| Formula | Space group | Functional | V/N [Å³/atom] |
|---|---|---|---|
| GaNb3N6 | P21/m | DFT-r2SCAN | 11 |
| orthorhombic CuSiZr2 | Pnma | DFT-r2SCAN | 18 |